Calculated properties

1. monoclinic HfO2 [P21/c], Al on Hf's site next to Lu on Hf's site, charge -1, spin 1/2, about C1 symmetry, nucleus: Hf with 7 O at 2.07 to 2.21 Å, 3.17 Å from the atom with the most spin: HSE06 (remark: this charge is never the stable one; the isotropic part lacks core polarization) ¹⁷⁷Hf A-tensor eigenvalue of smallest magnitude -7.71 MHz, intermediate-magnitude principal value of the ¹⁷⁷Hf hyperfine tensor -8.00 MHz, ¹⁷⁷Hf A-tensor eigenvalue of largest magnitude -8.92 MHz